r2SCAN gives intermetallic Ta$_4$Nb$_3$Rh in P4/mmm, no. 123 a shear modulus of 55.5 GPa, a Young's modulus of 153 GPa, a Poisson ratio of 0.38, a density of 13.2 g/cm³, a hydrostatic bulk modulus of 205 GPa and a universal anisotropy index of 0.07.
r2SCAN gives intermetallic VCo$_4$Ga$_3$ in I4/mmm, no. 139 a shear modulus of 90.5 GPa, a Young's modulus of 234 GPa, a Poisson ratio of 0.29, a density of 8.77 g/cm³, a hydrostatic bulk modulus of 187 GPa and a universal anisotropy index of 0.71.
r2SCAN gives scandium zirconium rhodium silicide (Sc$_2$ZrRh$_3$Si$_3$) in Amm2, no. 38 a shear modulus of 89.6 GPa, a Young's modulus of 229 GPa, a Poisson ratio of 0.28, a density of 6.71 g/cm³, a hydrostatic bulk modulus of 174 GPa and a universal anisotropy index of 0.25.
r2SCAN predicts that intermetallic Ca$_4$RhBi in C2/c, no. 15 has a shear modulus of 12.0 GPa, a Young's modulus of 31.6 GPa, a Poisson ratio of 0.32, a density of 4.20 g/cm³, a hydrostatic bulk modulus of 27.5 GPa and a universal anisotropy index of 2.8.
r2SCAN+rVV10 predicts that Y$_8$Ge$_3$Te$_3$Se in R$\bar{3}$m, no. 166 has a shear modulus of 42.1 GPa, a Young's modulus of 104 GPa, a Poisson ratio of 0.23, a density of 5.49 g/cm³, a hydrostatic bulk modulus of 64.5 GPa and a universal anisotropy index of 0.87.
r2SCAN predicts that calcium tantalum oxide (Ca$_4$Ta$_2$O$_9$) in P$\bar{3}$c1, no. 165 has a shear modulus of 56.5 GPa, a Young's modulus of 148 GPa, a Poisson ratio of 0.31, a density of 5.48 g/cm³, a hydrostatic bulk modulus of 126 GPa and a universal anisotropy index of 0.35.
r2SCAN gives LaMnNi4 in Cmmm a shear modulus of 53.1 GPa, a Young's modulus of 140 GPa, a Poisson ratio of 0.32, a density of 8.03 g/cm³, a hydrostatic bulk modulus of 128 GPa and a universal anisotropy index of 0.35.
r2SCAN+rVV10 gives full-Heusler Ba$_2$AuSb a shear modulus of 19.5 GPa, a Young's modulus of 49.7 GPa, a Poisson ratio of 0.28, a density of 7.15 g/cm³, a hydrostatic bulk modulus of 36.8 GPa and a universal anisotropy index of 0.21.